DFT results

formula; space group; case; theory; remark; result; measured
Hf₂N₄Zr; Cmcm, #63; (001) slab; r2SCAN; -; surface energy per unit area 1.57 J/m2; -
Cd₂EuI₆; R3̄m, #166; -; r2SCAN+rVV10; without scattering by spins; directionally averaged lattice thermal conductivity κl at 300 K for a monoisotopic composition (Peierls–Boltzmann equation, r2SCAN) 0.80 W m⁻¹ K⁻¹; -
ZrSi2; Cmcm; (021) surface; r2SCAN; -; work function Φ 4.82 eV; ZrSi2 (Cmcm): work function 3.9 eV
As₂Ba₂Ge; P2₁/c, #14; -; r2SCAN+rVV10; -; "aa component of the lattice thermal conductivity tensor at 300 K (BTE with r2SCAN force constants) 1.68 W m⁻¹ K⁻¹; phonon thermal conductivity along b at 300 K from r²SCAN Boltzmann transport calculations 1.79 W m⁻¹ K⁻¹; c-axis phonon thermal conductivity κph at T = 300 K (Boltzmann transport equation, r²SCAN meta-GGA) 1.78 W m⁻¹ K⁻¹; r2SCAN BTE mean free path Λ50 at 50% thermal conductivity accumulation at 300 K 29.2 nm; directionally averaged lattice thermal conductivity κl at 300 K for a monoisotopic composition (Peierls–Boltzmann equation, r2SCAN) 1.78 W m⁻¹ K⁻¹; Γ_4ph/Γ_total of heat-carrying phonons at 300 K (r2SCAN, BTE) 5.2 %"; -
stannite Cu2ZnSiTe4; I-42m; -; Boltzmann equation in r2SCAN; -; "fraction of the phonon thermal conductivity carried by interband tunneling at 300 K (r2SCAN BTE) 1.38 %; κL anisotropy (max/min) at 300 K from the r²SCAN phonon BTE 1.26; minimum over directions of the lattice thermal conductivity κl at 300 K from r2SCAN Boltzmann transport 7.30 W m⁻¹ K⁻¹; mean fractional phonon linewidth at T = 300 K from r²SCAN Boltzmann transport calculations 1.02 %; average κL (r2SCAN, 300 K) 8.56 W m⁻¹ K⁻¹"; -
Nb₁₂Te₁₆Tl; Cm, #8; -; r2SCAN+rVV10; -; atomic volume 25.2 A^3/atom; -
HgSe₄Zn₃; Pmn2₁, #31; -; strained cells' levels (r2SCAN, without spin-orbit coupling); -; deformation potential Ξ of the conduction band 5.8 eV; -
Bi₄In₄K₃; I4/mmm, #139; (001) slab; r2SCAN+rVV10; -; work function Φ 2.00 eV; -
C₂In₂NbTi₃; P3m1, #156; -; r2SCAN, with independent particles; -; "film extinction coefficient at 365 nm 2.25; thin-film refractive index (n) at λ = 365 nm 2.83"; -
Ba₂O₃Zn; C2/c, #15; -; HSE06, with r2SCAN's spin-orbit correction; -; calculated photodiode Eg 4.41 eV; -
Al₂Cu₂SeTe₃; C2, #5; -; perturbation theory (r2SCAN); -; electronic dielectric constant supplied to AMSET 8.2; -
CuHg2AlSe4; I-4; -; r2SCAN; -; "crystal density 6.65 g/cc; formation energy ΔEcp relative to the most competing phases 1 meV atom⁻¹; cohesive energy (E_coh) 2.82 eV atom⁻¹"; -
Fe₂Pd₅; I4/mmm, #139; -; r2SCAN; -; atomic volume 14.3 A^3/atom; -
calcium selenite (CaSeO₃); Pnma, #62; -; r2SCAN; -; "aa component of the lattice thermal conductivity tensor at 300 K (BTE with r2SCAN force constants) 4.50 W m⁻¹ K⁻¹; phonon thermal conductivity along b at 300 K from r²SCAN Boltzmann transport calculations 5.24 W m⁻¹ K⁻¹; c-axis phonon thermal conductivity κph at T = 300 K (Boltzmann transport equation, r²SCAN meta-GGA) 4.98 W m⁻¹ K⁻¹; r2SCAN BTE mean free path Λ50 at 50% thermal conductivity accumulation at 300 K 20.3 nm; directionally averaged lattice thermal conductivity κl at 300 K for a monoisotopic composition (Peierls–Boltzmann equation, r2SCAN) 4.98 W m⁻¹ K⁻¹; Γ_4ph/Γ_total of heat-carrying phonons at 300 K (r2SCAN, BTE) 6.1 %"; -
K2Cd2Si2O7; P-31m; -; PBE0; -; ε(0) 9.6; -
AgGaTe2; I-42d; (102) surface; r2SCAN+rVV10; -; surface energy per unit area 0.43 J/m2; -
Si₅V₆; Ibam, #72; -; r2SCAN; -; "crystal density 5.21 g/cc; formation energy ΔEcp relative to the most competing phases 6 meV atom⁻¹; cohesive energy (E_coh) 5.24 eV atom⁻¹; total density of states (TDOS) at EF 0.61 per eV per atom"; Si5V6 (Ti6Ge5 type, Immm): density 5.09 g/cm³
LiO₆TaTe; P3̄1c, #163; temperature: 300; Boltzmann equation in r2SCAN; -; "average κL (r2SCAN, 300 K) 12.81 W m⁻¹ K⁻¹; minimum over directions of the lattice thermal conductivity κl at 300 K from r2SCAN Boltzmann transport 10.39 W m⁻¹ K⁻¹; κL anisotropy (max/min) at 300 K from the r²SCAN phonon BTE 1.70; mean fractional phonon linewidth at T = 300 K from r²SCAN Boltzmann transport calculations 1.55 %; fraction of the phonon thermal conductivity carried by interband tunneling at 300 K (r2SCAN BTE) 3.35 %"; -
BaNbO₆SrZr; F4̄3m, #216; -; r2SCAN; -; "current spin polarization (I_maj − I_min)/(I_maj + I_min) 0.00 %; minimum directional plasma frequency 3.46 eV; maximum plasma frequency over all directions 3.46 eV; resistivity scaling figure of merit ρ0 × λ 21.8 10⁻¹⁶ Ω m²; ρ0λ along the optimal transport axis 21.8 10⁻¹⁶ Ω m²; ρλ along the worst axis 21.8 10⁻¹⁶ Ω m²"; -
Pt₃Tl; Pm3̄m, #221; -; r2SCAN; -; magnetic moment 0.00 Bohr magnetons per atom; -
InGeO3; C2/m; -; HSE06; -; "calculated minimum direct energy gap 4.19 eV; calculated E_gap with SO coupling 4.05 eV"; -
AsCu₂S₃; Cmc2₁, #36; -; HSE06; -; calculated band gap Eg 0.00 eV; -
Co2GaGe2; P-3m1; -; r2SCAN; -; incompressibility 154 GPa; -
Er₃Fe₄Ge₄; Immm, #71; -; r2SCAN; 4f moments left out; magnetic moment 0.00 Bohr magnetons per atom; -